DFT results

compound & case & method & remark & result \\
\hline
the reaction Si2H6* → SiH3SiH2* + H* on Si-terminated tetragonal MoSi2(112) precovered with 19.4 Mo per nm² & 1.24 nm² cell & harmonic transition-state theory on optB88-vdW//rev-vdW-DF2 & the same calculation in rev-vdW-DF2 missed its lab check on clean surfaces' barriers; the surface itself rearranges; the layer rearranges into a lower form than its reference; an adsorbed state may be short-lived; it may split as it lands; only an estimate, as no saddle converged & log10 of the forward rate coefficient in s⁻¹ at 200 °C 13.0; log10 of the forward rate coefficient in s⁻¹ at 300 °C 13.1; log10 of the forward rate coefficient in s⁻¹ at 400 °C 13.1 \\
O-deficient site (V_O) with 2 H added, close to the a-Al2O3/a-InGaZnO4 interface & 2.0 Å from interface 2 on the amorphous Al2O3 side & HSE06 & one site in one model; one charge is only metastable; the passivant doesn't stay bonded at the defect; includes a wider rearrangement of the stack; an unsure charge correction; its depth differs with its charge; this method missed its lab check & (+4/+2) charge transition level above the a-InGaZnO4 VBM 2.68 eV \\